First-principles data

According to ωB97M-V//ωB97X-D3(BJ), gas-phase ligand exchange between SiF4 and BBr3 to form SiBrF3 and BBr2F (remark: not checked against measurements) has a reaction enthalpy at 298 K of -9.0 kJ/mol, a Gibbs energy of reaction at 100 °C and 1 bar of -17.4 kJ/mol, a Gibbs energy of reaction at 200 °C and 1 bar of -19.7 kJ/mol, a Gibbs energy of reaction at 300 °C and 1 bar of -22.0 kJ/mol and a Gibbs energy of reaction at 400 °C and 1 bar of -24.3 kJ/mol.
According to PW6B95-D3(BJ)//ωB97X-D3(BJ), gas-phase ligand exchange between SnCl2 and GeH4 to form SnHCl and GeH3Cl (remark: not checked against measurements) has a reaction enthalpy at 298 K of 85.9 kJ/mol.
According to PW6B95-D3(BJ)//ωB97X-D3(BJ), the gas-phase reaction Ir(Me-amd)(CO)2 + N2H4 → Ir(Me-amd)(NH2)2(CO)2 (Me-amd: N,N'-dimethylacetamidinate) (remark: the same calculation in ωB97M-V missed its lab check on transition metals' reaction enthalpies) has a reaction enthalpy at 298 K of -38.3 kJ/mol.
At the r2SCAN-D4//ωB97X-D3(BJ) level, gas-phase ligand exchange between PtH(CH3)(CO)2 and SiH4 to form PtH2(CO)2 and SiH3CH3 (remark: not checked against measurements) shows a reaction enthalpy at 298 K of -48.2 kJ/mol.
According to PW6B95-D3(BJ)//ωB97X-D3(BJ), the gas-phase ligand exchange Pt(CH3)2(cod) + GeH4 → PtH(CH3)(cod) + GeH3CH3 (cod: 1,5-cyclooctadiene) (remark: not checked against measurements) has a reaction enthalpy at 298 K of -22.3 kJ/mol.
At the PBE0-D3(BJ)//ωB97X-D3(BJ) level, gas-phase ligand exchange between PtHCl(CO)2 and AlH3 to form PtH2(CO)2 and AlH2Cl (remark: not checked against measurements) shows a reaction enthalpy at 298 K of -119.5 kJ/mol.
According to r2SCAN-D4//ωB97X-D3(BJ), the gas-phase reaction between TaI5 and SiHCl yielding the insertion product Ta(SiHClI)I4 (remark: the same calculation in ωB97M-V missed its lab check on transition metals' reaction enthalpies; the bond is only partly broken in the product) has a reaction enthalpy at 298 K of -193.3 kJ/mol.
At the ωB97M-V//ωB97X-D3(BJ) level, the protonolysis reaction InHF2(g) + H2(g) → InH2F(g) + HF(g) shows a reaction enthalpy at 298 K of 42.4 kJ/mol, a Gibbs energy of reaction at 100 °C and 1 bar of 36.2 kJ/mol, a Gibbs energy of reaction at 200 °C and 1 bar of 34.7 kJ/mol, a Gibbs energy of reaction at 300 °C and 1 bar of 33.4 kJ/mol and a Gibbs energy of reaction at 400 °C and 1 bar of 32.2 kJ/mol.
According to r2SCAN-D4//ωB97X-D3(BJ), gas-phase ligand exchange between Ta(CH3)3Br2 and Al(CH3)3 to form Ta(CH3)4Br and Al(CH3)2Br (remark: not checked against measurements) has a reaction enthalpy at 298 K of 19.5 kJ/mol.
At the PW6B95-D3(BJ)//ωB97X-D3(BJ) level, gas-phase ligand exchange between NbF5 and GeH4 to form NbHF4 and GeH3F (remark: not checked against measurements) shows a reaction enthalpy at 298 K of 104.7 kJ/mol.
At the PW6B95-D3(BJ)//ωB97X-D3(BJ) level, the vapor-phase abstraction reaction of Ti(CH3)Cl3 with hydrogen atoms producing Ti(CH2)Cl3 and H2 (remark: the same calculation in ωB97M-V missed its lab check on transition metals' reaction enthalpies) shows a reaction enthalpy at 298 K of -19.1 kJ/mol.
According to ωB97M-V//ωB97X-D3(BJ), the protonolysis reaction Si(OCH3)2(OH)2(g) + H2O(g) → Si(OCH3)(OH)3(g) + CH3OH(g) has a reaction enthalpy at 298 K of 3.5 kJ/mol, a Gibbs energy of reaction at 100 °C and 1 bar of -2.1 kJ/mol, a Gibbs energy of reaction at 200 °C and 1 bar of -4.2 kJ/mol, a Gibbs energy of reaction at 300 °C and 1 bar of -6.3 kJ/mol and a Gibbs energy of reaction at 400 °C and 1 bar of -8.6 kJ/mol.